Relaxed structures from a DFT study of Rh(C2H4)2(acac) adsorbed on Rh(111) precovered with 7.6 CO per nm²

They can include metastable forms and reference structures, such as a clean host or a free molecule. Learned potentials proposed many of the starting structures, and made any amorphous part.

A slab (C21H15O14Rh101), relaxed in rev-vdW-DF2 with the first 50 atoms held:
151
Lattice="13.4753 0 0 -6.7377 11.67 0 0 0 27.5" pbc="T T F"
Rh 0 1.556 6
Rh 2.695 1.556 6
Rh 5.39 1.556 6
Rh 8.085 1.556 6
Rh 10.78 1.556 6
Rh -1.347 3.89 6
Rh 1.348 3.89 6
Rh 4.043 3.89 6
Rh 6.738 3.89 6
Rh 9.433 3.89 6
Rh -2.695 6.224 6
Rh 0 6.224 6
Rh 2.695 6.224 6
Rh 5.39 6.224 6
Rh 8.085 6.224 6
Rh -4.043 8.558 6
Rh -1.347 8.558 6
Rh 1.348 8.558 6
Rh 4.043 8.558 6
Rh 6.738 8.558 6
Rh -5.39 10.892 6
Rh -2.695 10.892 6
Rh 0 10.892 6
Rh 2.695 10.892 6
Rh 5.39 10.892 6
Rh 1.348 0.778 8.2
Rh 4.043 0.778 8.2
Rh 6.738 0.778 8.2
Rh 9.433 0.778 8.2
Rh 12.128 0.778 8.2
Rh 0 3.112 8.2
Rh 2.695 3.112 8.2
Rh 5.39 3.112 8.2
Rh 8.085 3.112 8.2
Rh 10.78 3.112 8.2
Rh -1.347 5.446 8.2
Rh 1.348 5.446 8.2
Rh 4.043 5.446 8.2
Rh 6.738 5.446 8.2
Rh 9.433 5.446 8.2
Rh -2.695 7.78 8.2
Rh 0 7.78 8.2
Rh 2.695 7.78 8.2
Rh 5.39 7.78 8.2
Rh 8.085 7.78 8.2
Rh -4.043 10.114 8.2
Rh -1.347 10.114 8.2
Rh 1.348 10.114 8.2
Rh 4.043 10.114 8.2
Rh 6.738 10.114 8.2
Rh 1.354 2.337 10.345
Rh 12.127 2.319 10.326
Rh 5.39 0.015 10.388
Rh 8.081 0 10.372
Rh 10.767 0.004 10.366
Rh 4.047 2.332 10.356
Rh 6.731 2.33 10.367
Rh 9.415 2.336 10.383
Rh -0.02 4.672 10.389
Rh 2.685 4.674 10.37
Rh 5.397 4.665 10.37
Rh 8.092 4.667 10.366
Rh 10.761 4.671 10.357
Rh -4.039 7 10.372
Rh -1.365 7.007 10.38
Rh 1.323 6.994 10.398
Rh 4.036 7 10.371
Rh 6.737 7.005 10.367
Rh -2.692 9.349 10.357
Rh 0 9.334 10.376
Rh 2.689 9.331 10.404
Rh 5.379 9.332 10.359
Rh 8.078 9.333 10.365
Rh -6.733 11.661 10.354
Rh -4.032 11.668 10.367
Rh 0.036 1.578 12.487
Rh -1.342 3.829 12.488
Rh -1.378 8.541 12.511
Rh 2.663 1.579 12.585
Rh 10.797 1.565 12.571
Rh 1.291 3.881 12.567
Rh 3.984 3.899 12.647
Rh 6.78 3.9 12.639
Rh -0.031 6.173 12.6
Rh 2.677 6.191 12.598
Rh 5.368 6.194 12.618
Rh 8.056 6.236 12.648
Rh -4.035 8.508 12.557
Rh 5.416 10.888 12.622
Rh 5.36 1.607 12.658
Rh 8.069 1.556 12.67
Rh 9.496 3.881 12.652
Rh -2.692 6.229 12.689
Rh 1.325 8.506 12.689
Rh 4.044 8.532 12.654
Rh 6.737 8.566 12.657
Rh -5.382 10.907 12.691
Rh -2.706 10.867 12.721
Rh -0.028 10.87 12.672
Rh 2.697 10.889 12.659
C 10.903 0.059 13.998
C 3.862 2.403 14.038
C 4.043 5.426 14.032
C 8.147 7.871 14.018
C 6.763 2.395 14.059
C 7.002 5.28 14.101
C 6.691 10.404 14.124
C 1.37 11.55 14.07
C -1.335 10.81 14.201
C -4.084 11.125 14.198
O -1.912 3.328 14.416
C 1.271 8.386 14.523
C 4.268 8.505 14.494
C 10.356 3.993 14.636
C -3.051 5.462 14.71
O -0.611 5.907 14.665
H 0.114 1.417 14.812
C -1.904 6.328 14.769
H -1.329 8.379 15.097
O 10.914 0.195 15.176
O 3.816 2.334 15.22
O 6.694 2.357 15.238
O 4.118 5.52 15.21
H 9.529 5.902 15.157
O 8.2 7.914 15.204
O 1.404 11.562 15.25
O 6.945 5.338 15.277
O 6.661 10.346 15.297
Rh -0.228 4 15.444
O -1.306 10.792 15.373
O -4.097 11.223 15.366
H 9.432 2.246 15.532
H 1.84 5.63 15.525
C -2.018 7.631 15.509
H -3.036 8.032 15.521
O 4.377 8.509 15.638
C 0.466 1.998 15.682
C 9.553 3.318 15.722
O 1.246 8.325 15.675
H 1.542 1.958 15.851
H 8.571 3.78 15.854
C 1.595 4.805 16.191
H 2.372 4.049 16.316
H 11.999 1.947 16.62
H -1.698 7.462 16.554
C -0.44 2.283 16.704
H 10.11 3.437 16.67
C 0.591 4.984 17.145
H 0.065 5.941 17.207
H -0.081 2.464 17.718
H 0.554 4.376 18.049

A slab (C21H15O14Rh101), relaxed in rev-vdW-DF2 with the first 50 atoms held:
151
Lattice="13.4753 0 0 -6.7377 11.67 0 0 0 27.5" pbc="T T F"
Rh 0 1.556 6
Rh 2.695 1.556 6
Rh 5.39 1.556 6
Rh 8.085 1.556 6
Rh 10.78 1.556 6
Rh -1.347 3.89 6
Rh 1.348 3.89 6
Rh 4.043 3.89 6
Rh 6.738 3.89 6
Rh 9.433 3.89 6
Rh -2.695 6.224 6
Rh 0 6.224 6
Rh 2.695 6.224 6
Rh 5.39 6.224 6
Rh 8.085 6.224 6
Rh -4.043 8.558 6
Rh -1.347 8.558 6
Rh 1.348 8.558 6
Rh 4.043 8.558 6
Rh 6.738 8.558 6
Rh -5.39 10.892 6
Rh -2.695 10.892 6
Rh 0 10.892 6
Rh 2.695 10.892 6
Rh 5.39 10.892 6
Rh 1.348 0.778 8.2
Rh 4.043 0.778 8.2
Rh 6.738 0.778 8.2
Rh 9.433 0.778 8.2
Rh 12.128 0.778 8.2
Rh 0 3.112 8.2
Rh 2.695 3.112 8.2
Rh 5.39 3.112 8.2
Rh 8.085 3.112 8.2
Rh 10.78 3.112 8.2
Rh -1.347 5.446 8.2
Rh 1.348 5.446 8.2
Rh 4.043 5.446 8.2
Rh 6.738 5.446 8.2
Rh 9.433 5.446 8.2
Rh -2.695 7.78 8.2
Rh 0 7.78 8.2
Rh 2.695 7.78 8.2
Rh 5.39 7.78 8.2
Rh 8.085 7.78 8.2
Rh -4.043 10.114 8.2
Rh -1.347 10.114 8.2
Rh 1.348 10.114 8.2
Rh 4.043 10.114 8.2
Rh 6.738 10.114 8.2
Rh 2.7 4.673 10.349
Rh 1.34 11.658 10.344
Rh 6.721 11.664 10.346
Rh 2.681 0.013 10.373
Rh -1.343 2.343 10.362
Rh 1.358 2.328 10.374
Rh 4.031 2.332 10.39
Rh 6.727 2.337 10.366
Rh 9.434 2.337 10.357
Rh -2.694 4.674 10.381
Rh -0.005 4.679 10.379
Rh 5.379 4.671 10.38
Rh 8.084 4.67 10.364
Rh -1.352 7 10.375
Rh 1.344 6.993 10.364
Rh 4.054 7 10.375
Rh 6.733 7.005 10.4
Rh 9.421 6.988 10.378
Rh -2.693 9.341 10.365
Rh -0.002 9.334 10.354
Rh 2.705 9.33 10.366
Rh 5.384 9.339 10.374
Rh 8.079 9.336 10.356
Rh -1.364 11.662 10.387
Rh 4.036 11.666 10.357
Rh -1.341 8.573 12.506
Rh -5.422 10.93 12.498
Rh 5.39 1.542 12.565
Rh 8.052 1.529 12.552
Rh 0.037 1.554 12.568
Rh 10.783 1.554 12.627
Rh 1.341 3.873 12.598
Rh 4.045 3.861 12.609
Rh 6.741 3.872 12.592
Rh 2.685 6.22 12.556
Rh -4.04 8.569 12.569
Rh 1.357 8.584 12.608
Rh -2.698 10.873 12.567
Rh 0 10.877 12.561
Rh 2.652 10.931 12.576
Rh -1.345 3.855 12.678
Rh 9.439 3.854 12.658
Rh -2.686 6.247 12.677
Rh 5.387 6.192 12.665
Rh 8.081 6.195 12.673
Rh -0.008 6.264 12.678
Rh 4.036 8.553 12.702
Rh 6.756 8.583 12.704
Rh 5.376 10.908 12.659
Rh 2.722 1.496 12.825
C 10.688 0.126 14.029
C 7.873 2.911 14.008
C 0.118 3.064 14.028
C 2.668 4.711 13.954
C 10.758 3.182 14.092
C 2.631 8.387 14.14
C 8.23 8.6 14.129
C 5.433 9.323 14.098
C 7.971 5.809 14.478
C 0.144 6.274 14.512
C 5.167 6.293 14.495
C -2.723 6.364 14.513
O -3.122 11.066 14.616
C 2.718 0.427 14.733
O 5.513 1.524 14.702
H -5.901 10.959 14.777
H -1.358 8.585 14.882
C 3.152 1.787 14.977
H 8.046 0.489 15.148
O 2.654 4.79 15.143
O 10.621 0.07 15.209
O 7.892 2.881 15.193
O 0.131 3.004 15.215
C 4.511 2.128 15.283
O 10.741 3.18 15.271
O 2.553 8.342 15.316
O 8.327 8.627 15.304
O 5.446 9.378 15.28
C 1.418 0.012 15.376
H 2.404 2.431 15.444
Rh -1.174 11.188 15.391
H 0.775 0.872 15.585
O 7.905 5.639 15.616
O 5.037 6.371 15.637
O 0.242 6.258 15.659
O -2.749 6.431 15.664
H 1.456 10.411 15.713
C -0.973 9.124 15.76
C 0.93 11.361 15.785
H 0.042 8.849 16.051
H 5.811 3.57 16.195
H -5.08 11.159 16.319
C 4.843 3.087 16.375
H 4.05 3.826 16.519
H -2.958 9.565 16.501
C -1.885 9.656 16.684
C 6.937 0.021 16.93
H 6.763 1.071 17.181
H 4.934 2.51 17.315
H -1.593 9.821 17.723
H 0.149 10.996 17.771

A slab (C21H15O14Rh101), relaxed in rev-vdW-DF2 with the first 50 atoms held:
151
Lattice="13.4753 0 0 -6.7377 11.67 0 0 0 27.5" pbc="T T F"
Rh 0 1.556 6
Rh 2.695 1.556 6
Rh 5.39 1.556 6
Rh 8.085 1.556 6
Rh 10.78 1.556 6
Rh -1.347 3.89 6
Rh 1.348 3.89 6
Rh 4.043 3.89 6
Rh 6.738 3.89 6
Rh 9.433 3.89 6
Rh -2.695 6.224 6
Rh 0 6.224 6
Rh 2.695 6.224 6
Rh 5.39 6.224 6
Rh 8.085 6.224 6
Rh -4.043 8.558 6
Rh -1.347 8.558 6
Rh 1.348 8.558 6
Rh 4.043 8.558 6
Rh 6.738 8.558 6
Rh -5.39 10.892 6
Rh -2.695 10.892 6
Rh 0 10.892 6
Rh 2.695 10.892 6
Rh 5.39 10.892 6
Rh 1.348 0.778 8.2
Rh 4.043 0.778 8.2
Rh 6.738 0.778 8.2
Rh 9.433 0.778 8.2
Rh 12.128 0.778 8.2
Rh 0 3.112 8.2
Rh 2.695 3.112 8.2
Rh 5.39 3.112 8.2
Rh 8.085 3.112 8.2
Rh 10.78 3.112 8.2
Rh -1.347 5.446 8.2
Rh 1.348 5.446 8.2
Rh 4.043 5.446 8.2
Rh 6.738 5.446 8.2
Rh 9.433 5.446 8.2
Rh -2.695 7.78 8.2
Rh 0 7.78 8.2
Rh 2.695 7.78 8.2
Rh 5.39 7.78 8.2
Rh 8.085 7.78 8.2
Rh -4.043 10.114 8.2
Rh -1.347 10.114 8.2
Rh 1.348 10.114 8.2
Rh 4.043 10.114 8.2
Rh 6.738 10.114 8.2
Rh 1.345 2.344 10.343
Rh -2.696 9.34 10.336
Rh 5.378 9.322 10.345
Rh 2.693 0.006 10.369
Rh 5.394 0.005 10.371
Rh 8.072 0 10.386
Rh 4.045 2.341 10.372
Rh 6.748 2.334 10.357
Rh 12.123 2.33 10.354
Rh 9.423 2.358 10.367
Rh -0.008 4.676 10.398
Rh 2.698 4.669 10.373
Rh 5.386 4.657 10.378
Rh 8.091 4.667 10.38
Rh 10.767 4.674 10.374
Rh -4.041 7.002 10.374
Rh -1.36 7.007 10.373
Rh 1.333 6.999 10.395
Rh 4.041 7.003 10.358
Rh 6.733 7.002 10.374
Rh -0.001 9.334 10.378
Rh 2.694 9.339 10.405
Rh 8.077 9.345 10.368
Rh -6.732 11.66 10.364
Rh 4.03 11.662 10.361
Rh -1.318 3.854 12.526
Rh -1.39 8.592 12.498
Rh 0.002 1.543 12.571
Rh 10.768 1.541 12.558
Rh 2.675 1.568 12.577
Rh 5.383 1.563 12.627
Rh 8.102 1.574 12.572
Rh 1.334 3.877 12.556
Rh 6.768 3.891 12.635
Rh -0.025 6.197 12.6
Rh 2.673 6.206 12.587
Rh 5.391 6.182 12.627
Rh -4.053 8.556 12.559
Rh 6.742 8.584 12.633
Rh -2.705 10.9 12.582
Rh 5.387 10.883 12.594
Rh 3.987 3.883 12.689
Rh 9.543 3.897 12.699
Rh 8.066 6.235 12.664
Rh -2.692 6.268 12.677
Rh 1.319 8.529 12.679
Rh 4.055 8.542 12.65
Rh -5.367 10.913 12.696
Rh -0.019 10.873 12.698
Rh 2.667 10.897 12.681
C 3.999 0.798 13.999
C 12.118 0.769 13.97
C 6.789 2.315 14.014
C 4.049 6.883 13.999
C 8.09 7.915 14.025
C 6.772 5.35 14.081
C 5.433 9.412 14.055
O -1.679 3.616 14.53
C 4.005 3.824 14.524
C 1.373 8.398 14.507
C -0.27 10.868 14.518
C -5.328 10.95 14.537
C 2.666 11.175 14.504
O -0.6 6.187 14.65
C 10.53 4.149 14.688
C -3.016 5.613 14.73
C -1.917 6.545 14.734
H -1.514 8.665 14.845
O 3.922 0.784 15.184
O 12.058 0.792 15.155
H 0.665 1.928 15.198
O 6.832 2.237 15.197
H 9.533 6.004 15.158
O 3.998 6.872 15.185
O 8.155 7.927 15.212
O 5.4 9.424 15.235
O 6.777 5.366 15.264
C -2.089 7.89 15.386
H 9.673 2.328 15.493
H -3.134 8.202 15.458
Rh -0.054 4.436 15.634
O 2.662 11.323 15.647
C 9.703 3.402 15.707
O 4.09 3.775 15.671
O 1.407 8.353 15.66
O -0.415 10.858 15.663
O -5.325 10.961 15.687
H 8.682 3.794 15.77
H 2.15 5.966 16.014
C 0.884 2.563 16.058
H 1.943 2.664 16.293
H -1.658 7.851 16.401
H 10.181 3.538 16.696
C 1.612 5.292 16.678
H -1.085 2.347 16.929
C -0.102 2.812 17.016
H -0.007 6.671 17.051
H 2.23 4.532 17.155
C 0.41 5.688 17.276
H 0.187 3.125 18.022
H 0.068 5.24 18.212

A slab (C21H15O14Rh101), relaxed in rev-vdW-DF2 with the first 50 atoms held:
151
Lattice="13.4753 0 0 -6.7377 11.67 0 0 0 27.5" pbc="T T F"
Rh 0 1.556 6
Rh 2.695 1.556 6
Rh 5.39 1.556 6
Rh 8.085 1.556 6
Rh 10.78 1.556 6
Rh -1.347 3.89 6
Rh 1.348 3.89 6
Rh 4.043 3.89 6
Rh 6.738 3.89 6
Rh 9.433 3.89 6
Rh -2.695 6.224 6
Rh 0 6.224 6
Rh 2.695 6.224 6
Rh 5.39 6.224 6
Rh 8.085 6.224 6
Rh -4.043 8.558 6
Rh -1.347 8.558 6
Rh 1.348 8.558 6
Rh 4.043 8.558 6
Rh 6.738 8.558 6
Rh -5.39 10.892 6
Rh -2.695 10.892 6
Rh 0 10.892 6
Rh 2.695 10.892 6
Rh 5.39 10.892 6
Rh 1.348 0.778 8.2
Rh 4.043 0.778 8.2
Rh 6.738 0.778 8.2
Rh 9.433 0.778 8.2
Rh 12.128 0.778 8.2
Rh 0 3.112 8.2
Rh 2.695 3.112 8.2
Rh 5.39 3.112 8.2
Rh 8.085 3.112 8.2
Rh 10.78 3.112 8.2
Rh -1.347 5.446 8.2
Rh 1.348 5.446 8.2
Rh 4.043 5.446 8.2
Rh 6.738 5.446 8.2
Rh 9.433 5.446 8.2
Rh -2.695 7.78 8.2
Rh 0 7.78 8.2
Rh 2.695 7.78 8.2
Rh 5.39 7.78 8.2
Rh 8.085 7.78 8.2
Rh -4.043 10.114 8.2
Rh -1.347 10.114 8.2
Rh 1.348 10.114 8.2
Rh 4.043 10.114 8.2
Rh 6.738 10.114 8.2
Rh 2.7 4.673 10.349
Rh 1.34 11.658 10.344
Rh 6.721 11.664 10.346
Rh 2.681 0.013 10.373
Rh -1.343 2.343 10.363
Rh 1.358 2.328 10.374
Rh 4.031 2.332 10.39
Rh 6.727 2.337 10.365
Rh 9.434 2.338 10.357
Rh -2.694 4.674 10.381
Rh -0.005 4.679 10.379
Rh 5.378 4.672 10.379
Rh 8.084 4.67 10.364
Rh -1.352 7 10.375
Rh 1.344 6.994 10.364
Rh 4.054 7 10.375
Rh 6.734 7.005 10.4
Rh 9.421 6.988 10.378
Rh -2.693 9.341 10.365
Rh -0.002 9.334 10.354
Rh 2.705 9.331 10.366
Rh 5.385 9.339 10.374
Rh 8.079 9.337 10.356
Rh -1.364 11.662 10.387
Rh 4.036 11.666 10.357
Rh -1.341 8.574 12.506
Rh -5.421 10.931 12.499
Rh 5.39 1.543 12.563
Rh 8.051 1.529 12.552
Rh 0.037 1.554 12.569
Rh 10.783 1.554 12.627
Rh 1.341 3.873 12.597
Rh 4.045 3.861 12.609
Rh 6.741 3.872 12.591
Rh 2.685 6.22 12.556
Rh -4.04 8.569 12.569
Rh 1.357 8.585 12.609
Rh -2.698 10.873 12.568
Rh 0 10.878 12.561
Rh 2.652 10.931 12.577
Rh -1.346 3.856 12.677
Rh 9.438 3.853 12.659
Rh -2.686 6.247 12.677
Rh 5.387 6.193 12.665
Rh 8.081 6.195 12.673
Rh -0.008 6.264 12.679
Rh 4.037 8.553 12.703
Rh 6.757 8.583 12.705
Rh 5.377 10.908 12.659
Rh 2.722 1.497 12.826
C 10.691 0.126 14.029
C 7.88 2.916 14.006
C 0.119 3.064 14.028
C 2.666 4.712 13.953
C 10.759 3.18 14.092
C 2.631 8.393 14.14
C 8.232 8.603 14.13
C 5.433 9.322 14.099
C 7.972 5.812 14.479
C 0.144 6.28 14.512
C 5.166 6.293 14.495
C -2.722 6.366 14.513
O -3.117 11.068 14.618
C 2.721 0.429 14.734
O 5.515 1.535 14.697
H -5.898 10.96 14.777
H -1.376 8.602 14.893
C 3.153 1.79 14.975
H 8.059 0.482 15.135
O 2.65 4.792 15.143
O 10.624 0.069 15.209
O 7.895 2.884 15.191
O 0.132 3.005 15.215
C 4.512 2.131 15.285
O 10.743 3.177 15.272
O 2.553 8.349 15.317
O 8.329 8.63 15.304
O 5.447 9.378 15.28
C 1.421 0.012 15.377
H 2.405 2.432 15.443
Rh -1.168 11.202 15.393
H 0.779 0.873 15.586
O 7.905 5.643 15.617
O 5.036 6.37 15.637
O 0.242 6.267 15.66
O -2.747 6.436 15.664
H 1.456 10.415 15.739
C -0.975 9.138 15.765
C 0.936 11.37 15.789
H 0.041 8.855 16.044
H 5.828 3.534 16.232
H -5.077 11.159 16.32
C 4.839 3.085 16.383
H 4.066 3.853 16.49
H -2.946 9.594 16.534
C -1.87 9.679 16.701
C 6.943 0.061 16.925
H 6.773 1.118 17.149
H 4.868 2.517 17.331
H -1.562 9.842 17.735
H 0.148 11.057 17.782

A slab (C21H15O14Rh101, net moment 0.5 μB), relaxed in rev-vdW-DF2 with the first 50 atoms held:
151
Lattice="13.4753 0 0 -6.7377 11.67 0 0 0 27.5" pbc="T T F"
Rh 0 1.556 6
Rh 2.695 1.556 6
Rh 5.39 1.556 6
Rh 8.085 1.556 6
Rh 10.78 1.556 6
Rh -1.347 3.89 6
Rh 1.348 3.89 6
Rh 4.043 3.89 6
Rh 6.738 3.89 6
Rh 9.433 3.89 6
Rh -2.695 6.224 6
Rh 0 6.224 6
Rh 2.695 6.224 6
Rh 5.39 6.224 6
Rh 8.085 6.224 6
Rh -4.043 8.558 6
Rh -1.347 8.558 6
Rh 1.348 8.558 6
Rh 4.043 8.558 6
Rh 6.738 8.558 6
Rh -5.39 10.892 6
Rh -2.695 10.892 6
Rh 0 10.892 6
Rh 2.695 10.892 6
Rh 5.39 10.892 6
Rh 1.348 0.778 8.2
Rh 4.043 0.778 8.2
Rh 6.738 0.778 8.2
Rh 9.433 0.778 8.2
Rh 12.128 0.778 8.2
Rh 0 3.112 8.2
Rh 2.695 3.112 8.2
Rh 5.39 3.112 8.2
Rh 8.085 3.112 8.2
Rh 10.78 3.112 8.2
Rh -1.347 5.446 8.2
Rh 1.348 5.446 8.2
Rh 4.043 5.446 8.2
Rh 6.738 5.446 8.2
Rh 9.433 5.446 8.2
Rh -2.695 7.78 8.2
Rh 0 7.78 8.2
Rh 2.695 7.78 8.2
Rh 5.39 7.78 8.2
Rh 8.085 7.78 8.2
Rh -4.043 10.114 8.2
Rh -1.347 10.114 8.2
Rh 1.348 10.114 8.2
Rh 4.043 10.114 8.2
Rh 6.738 10.114 8.2
Rh 5.386 4.667 10.344
Rh 1.342 7.003 10.35
Rh 0 -0.001 10.361
Rh 2.698 0.005 10.361
Rh 10.776 0.01 10.369
Rh 1.34 2.335 10.362
Rh 4.039 2.334 10.362
Rh 6.74 2.337 10.363
Rh 9.42 2.334 10.363
Rh 12.114 2.329 10.389
Rh -0.009 4.66 10.368
Rh 2.692 4.668 10.363
Rh 8.086 4.668 10.371
Rh 10.773 4.673 10.36
Rh -4.042 7.02 10.395
Rh -1.347 7.004 10.368
Rh 4.038 6.999 10.353
Rh 6.735 7.003 10.357
Rh -2.698 9.332 10.362
Rh -0.003 9.333 10.369
Rh 2.696 9.34 10.361
Rh 5.392 9.342 10.353
Rh 8.081 9.334 10.36
Rh -1.346 11.664 10.377
Rh 1.329 11.664 10.382
Rh 2.718 1.55 12.574
Rh 8.076 1.56 12.585
Rh -1.332 3.87 12.589
Rh 4.039 3.924 12.587
Rh 6.7 3.882 12.584
Rh 9.45 3.916 12.585
Rh 2.675 6.227 12.58
Rh 5.385 6.217 12.577
Rh -0.005 6.255 12.595
Rh 1.362 8.543 12.583
Rh -1.354 8.574 12.583
Rh 4.06 8.552 12.584
Rh 6.715 8.555 12.576
Rh -5.408 10.894 12.592
Rh -2.697 10.903 12.592
Rh 2.7 10.904 12.592
Rh 5.388 10.894 12.577
Rh 0.009 1.567 12.65
Rh 5.377 1.565 12.654
Rh 10.729 1.56 12.682
Rh 1.339 3.89 12.663
Rh -2.701 6.218 12.659
Rh 8.086 6.212 12.659
Rh -4.05 8.617 12.659
Rh 0.004 10.863 12.691
C 3.983 0.827 14.025
C 6.739 2.387 14.007
C 2.724 4.693 14.009
C -1.308 7.001 14.005
C 6.683 6.993 13.985
C 2.754 9.292 13.959
C 6.752 11.627 13.995
C 0.011 3.14 14.071
C 9.426 5.402 14.072
C 10.452 1.546 14.511
C -4.116 8.922 14.478
C -0.102 10.717 14.526
O 2.748 9.317 15.147
O 3.906 0.766 15.207
O 6.838 2.413 15.188
O -0.097 3.176 15.248
O 2.818 4.744 15.189
O -1.249 7.096 15.187
O 6.6 7.062 15.168
O 6.726 11.543 15.18
O 9.423 5.314 15.252
O -4.166 9.07 15.62
O 10.309 1.536 15.653
O -0.167 10.642 15.673
H 1.417 1.411 16.865
H 5.786 9.911 16.959
H 5.357 8.129 17.197
H 2.986 1.792 17.643
H -1.353 8.459 17.572
C 5.697 9.063 17.643
H 6.677 6.436 17.677
H 8.521 6.489 17.683
C 2.027 1.279 17.771
C -4.539 11.482 18.043
H -2.416 11.587 17.955
C -3.257 10.921 18.133
C 7.588 6.733 18.197
O -5.649 10.839 18.177
C -1.529 9.118 18.437
C -2.958 9.581 18.411
H -0.822 9.953 18.393
Rh 7.656 8.859 18.507
H 1.468 1.738 18.6
O -3.817 8.647 18.64
C 5.617 9.278 19.021
H -1.349 8.519 19.341
H 5.626 10.296 19.418
C 7.58 6.999 19.568
H 5.201 8.515 19.68
H 6.661 6.904 20.15
H 8.51 6.961 20.139

A slab (C21H15O14Rh101), relaxed in rev-vdW-DF2 with the first 50 atoms held:
151
Lattice="13.4753 0 0 -6.7377 11.67 0 0 0 27.5" pbc="T T F"
Rh 0 1.556 6
Rh 2.695 1.556 6
Rh 5.39 1.556 6
Rh 8.085 1.556 6
Rh 10.78 1.556 6
Rh -1.347 3.89 6
Rh 1.348 3.89 6
Rh 4.043 3.89 6
Rh 6.738 3.89 6
Rh 9.433 3.89 6
Rh -2.695 6.224 6
Rh 0 6.224 6
Rh 2.695 6.224 6
Rh 5.39 6.224 6
Rh 8.085 6.224 6
Rh -4.043 8.558 6
Rh -1.347 8.558 6
Rh 1.348 8.558 6
Rh 4.043 8.558 6
Rh 6.738 8.558 6
Rh -5.39 10.892 6
Rh -2.695 10.892 6
Rh 0 10.892 6
Rh 2.695 10.892 6
Rh 5.39 10.892 6
Rh 1.348 0.778 8.2
Rh 4.043 0.778 8.2
Rh 6.738 0.778 8.2
Rh 9.433 0.778 8.2
Rh 12.128 0.778 8.2
Rh 0 3.112 8.2
Rh 2.695 3.112 8.2
Rh 5.39 3.112 8.2
Rh 8.085 3.112 8.2
Rh 10.78 3.112 8.2
Rh -1.347 5.446 8.2
Rh 1.348 5.446 8.2
Rh 4.043 5.446 8.2
Rh 6.738 5.446 8.2
Rh 9.433 5.446 8.2
Rh -2.695 7.78 8.2
Rh 0 7.78 8.2
Rh 2.695 7.78 8.2
Rh 5.39 7.78 8.2
Rh 8.085 7.78 8.2
Rh -4.043 10.114 8.2
Rh -1.347 10.114 8.2
Rh 1.348 10.114 8.2
Rh 4.043 10.114 8.2
Rh 6.738 10.114 8.2
Rh 1.353 2.341 10.345
Rh 12.126 2.32 10.33
Rh 5.387 0.012 10.389
Rh 8.077 0 10.368
Rh 10.775 0.001 10.363
Rh 4.048 2.331 10.361
Rh 6.736 2.334 10.366
Rh 9.424 2.346 10.365
Rh -0.015 4.671 10.389
Rh 2.687 4.671 10.374
Rh 5.392 4.663 10.376
Rh 8.088 4.669 10.374
Rh 10.763 4.674 10.358
Rh -4.041 7.002 10.375
Rh -1.359 7.004 10.379
Rh 1.331 6.99 10.404
Rh 4.04 6.997 10.367
Rh 6.739 6.997 10.385
Rh -2.695 9.347 10.36
Rh -0.005 9.328 10.368
Rh 2.691 9.33 10.362
Rh 5.384 9.331 10.363
Rh 8.076 9.337 10.368
Rh -4.035 11.667 10.373
Rh 6.741 11.659 10.361
Rh 0.031 1.576 12.491
Rh -1.345 3.824 12.488
Rh -1.376 8.531 12.504
Rh 2.661 1.58 12.576
Rh 8.09 1.58 12.564
Rh 10.766 1.552 12.561
Rh 1.292 3.873 12.558
Rh 3.991 3.896 12.634
Rh -0.04 6.176 12.61
Rh -4.049 8.516 12.56
Rh 4.063 8.536 12.556
Rh 2.684 10.883 12.635
Rh 5.381 1.581 12.678
Rh 6.78 3.899 12.653
Rh 9.507 3.889 12.679
Rh -2.683 6.239 12.691
Rh 2.664 6.2 12.725
Rh 5.366 6.198 12.718
Rh 8.082 6.219 12.661
Rh 1.353 8.539 12.688
Rh 6.719 8.541 12.722
Rh -5.398 10.907 12.72
Rh -2.701 10.862 12.717
Rh -0.003 10.852 12.671
Rh 5.398 10.911 12.664
C 10.726 0.021 14.018
C 6.844 2.299 14.028
C 3.881 2.36 14.03
C 4.034 5.304 14.11
C 7.009 5.267 14.121
C 8.198 7.899 14.054
C 5.256 7.974 14.099
C 1.415 10.233 14.117
C 1.962 7.363 14.202
C 6.667 10.617 14.188
C -4.058 10.955 14.217
C -1.301 11.116 14.181
O -1.861 3.407 14.434
C 10.404 4.07 14.652
C -2.999 5.543 14.73
O -0.56 5.915 14.675
H -0.142 1.48 14.838
C -1.833 6.382 14.775
H -1.149 8.418 14.997
O 10.721 0.194 15.19
O 6.873 2.212 15.207
O 3.809 2.29 15.21
H 9.587 5.992 15.18
O 8.277 7.926 15.237
O 4.129 5.291 15.286
O 6.99 5.311 15.3
O 5.165 7.994 15.272
O 1.432 10.223 15.293
O -1.271 11.189 15.35
O 1.934 7.379 15.374
C -1.887 7.728 15.447
H -2.884 8.179 15.444
O 6.635 10.557 15.358
O -4.058 10.994 15.388
Rh -0.209 4.019 15.53
H 9.507 2.318 15.559
C 0.343 1.98 15.692
C 9.605 3.394 15.74
H 1.422 1.839 15.767
H 8.614 3.839 15.861
H 2.246 5.064 16.033
H -1.568 7.598 16.498
C 1.584 4.464 16.645
H 10.153 3.534 16.692
H 11.965 2.056 16.803
C -0.45 2.316 16.793
H 2.023 3.547 17.045
H 0.277 6.118 17.067
C 0.48 5.06 17.254
H 0.012 2.46 17.772
H 0.012 4.635 18.145
